Simulation summary

am-InGaZnO4, O atom (neighbours Ga at 1.97 Å (which has 4 O), Ga at 1.99 Å (4 O), Ga at 2.02 Å (4 O), Zn at 2.20 Å (5 O); 2.43 Å from the defect) at an O vacancy (charge +2; the missing O was bonded to 1 Ga and 2 Zn; nearest metals Zn at 1.9 Å, Ga at 2.1 Å, Zn at 2.6 Å, Zn at 2.8 Å and Zn at 3.3 Å) by r2SCAN with a full core hole (remark: such values missed their lab check; a learned potential made the glass) => O K-edge NEXAFS onset shift referenced to the same atom without the defect 0.31 eV, defect-induced shift of the same atom's O K-edge absorption centroid -0.03 eV